DFT results

PW6B95-D3(BJ)//ωB97X-D3(BJ) (ωB97X-V for some structures) run on intermediate of the gas-phase ligand exchange Mo(N(CH3)2)4 + SiH2I2 → Mo(N(CH3)2)3I + SiH2IN(CH3)2, singlet spin state, old bonds retained alongside the new (remark: not checked against measurements) finished: relative enthalpy at 298 K (vs. separated reactants) = -18.3 kJ mol⁻¹
PW6B95-D3(BJ)//ωB97X-D3(BJ) run on the reactant complex of the gas-phase oxidative addition Mo(C6H6)(CO)2 + HI → MoH(C6H6)I(CO)2, singlet (remark: not checked against measurements) finished: relative enthalpy at 298 K (vs. separated reactants) = -82.8 kJ mol⁻¹